Simulation summary

At the r²SCAN level, an In atom (neighbours O at 2.07, 2.12, 2.16, 2.51 and 2.55 Å; nearest metal In at 3.14 Å; 2.01 Å from the defect) with the most spin in its sphere at an O vacancy (charge +1; the missing O was bonded to 3 In; nearest metals In at 1.9 Å, In at 2.0 Å, In at 2.6 Å, Ga at 2.9 Å and In at 3.1 Å) in InGaZnO₄ (amorphous, low density, 5.53 g/cm³) (remark: not checked against measurements; a learned potential made the glass; this method's Ga and In couplings were 30 to 70% too small in two measured radicals; the isotropic part lacks core polarization; this form is never the stable one in HSE06) shows a Fermi contact term for ¹¹⁵In of 2335 MHz, an A_min(¹¹⁵In) (hyperfine principal value of smallest magnitude) of 2268 MHz, an A_mid(¹¹⁵In) (hyperfine principal value of intermediate magnitude) of 2270 MHz and a largest-magnitude principal value of the ¹¹⁵In hyperfine tensor of 2469 MHz.